{"formula": "tetraindium tritelluride", "sg": "Pnnm, no. 58", "case": "(100) biaxial strain, ε = -1.5%", "xc": "r²SCAN", "energy relative to the unstrained structure [meV atom⁻¹]": 3.233, "average in-plane stress (σxx + σyy)/2 (tensile > 0) [GPa]": -1.032}
{"formula": "Sc₅BiSe₄", "sg": "Immm, no. 71", "xc": "GGA-PBEsol", "B0 [GPa]": 83}
{"formula": "NaCl-type indium antimonide", "case": "under an applied pressure of 1 GPa", "xc": "vdW-DF3-opt2", "DOS near EF (about ±0.2 eV) [states/eV per atom]": 0.642, "⟨vF⟩ [10⁵ m/s]": 9.834}
{"formula": "Ti₆Al₃C₂N", "sg": "P6₃22, no. 182", "case": "(0001) biaxial strain, ε = -1.5%", "xc": "GGA-PBEsol", "atomic volume [Å³ per atom]": 13.1}
{"formula": "Hf₂Sn₃S₆Se₄", "sg": "P3m1, no. 156", "case": "under an applied pressure of 3 GPa", "xc": "SCAN+rVV10", "orientationally averaged effective hole mass (harmonic average) [m_e]": 0.336}
{"formula": "cesium fluorosilicate", "sg": "Fm-3m, no. 225", "xc": "HSE06", "computed bandgap [eV]": 9.33}
{"formula": "Ba3SeO6", "sg": "R-3", "xc": "GGA-PBEsol", "atomic volume [Å³ per atom]": 15.6}
{"formula": "CdBH₅", "sg": "C2/c, no. 15", "case": "(001) biaxial strain, ε = -1%", "xc": "HSE06", "cell parameter a [angstrom]": 6.686, "b lattice parameter [angstrom]": 7.320, "c-axis lattice parameter [angstrom]": 6.660, "ρ_calc [g cm⁻³]": 2.948, "⟨dNN⟩ [angstrom]": 1.401, "shortest center-to-vertex distance in the Cd coordination polyhedron [angstrom]": 1.836}